| Compound | Space group | Case | expt. | Method | Remark | Result |
|---|---|---|---|---|---|---|
| InO3Sb | Pnma, orthorhombic | - | - | LAK | - | electron effective mass 0.71 m0 |
| NiAg2Mn2O6 | R-3 | - | - | PBEsol+DMFT | not the ground state | long-time d-shell moment in the paramagnet (maximum over sites) 2.952 μ_B; maximum instantaneous local moment of a d shell 3.134 μ_B |
| LaSeTeTl | P-6m2, hexagonal | lattice fixed to that of YTlSeTe | - | PET-OMat-S (machine-learned potential) | - | arithmetic mean of the Voigt and Reuss shear moduli 19.43 GPa; aggregate Young's modulus Y (VRH) 51.21 GPa; elastic stiffness coefficient c11 65.03 GPa; elastic stiffness coefficient c12 34.00 GPa; elastic stiffness coefficient c13 36.48 GPa; elastic stiffness coefficient c33 80.19 GPa |
| AlRu9 | P-6m2, hexagonal | (11-20) plane strained biaxially by -1.5% | - | PET-OMat-S (machine-learned potential) | - | mean atomic volume 13.5 Å³/atom |
| Ti3Al | P63/mmc | -0.5% biaxial strain in the (11-20) plane | unstrained Ti3Al (P63/mmc): band gap = 0 eV (metallic, no gap) | HSE06 | - | calculated bandgap 0.00 eV |
| Ti4CrMoCo2 | P4/mmm | - | - | LDA | - | total magnetic moment per atom 0.00 μB per atom |
| CdPbSeTe | P4/nmm | at 2 GPa | - | PBEsol | doubtful | R(589 nm) 59.30 %; index of refraction at 589 nm 5.193; k at 589 nm 3.562 |
| CdHg3S4 | Amm2, orthorhombic | - | - | PBEsol | - | theoretical density 6.898 g/cm3; average nearest-neighbour interatomic distance 2.540 Å; lattice parameter a 4.158 Å; unit-cell parameter b 8.309 Å; c-axis length 11.74 Å; average Cd-site bond length (4 nearest neighbors) 2.532 Å |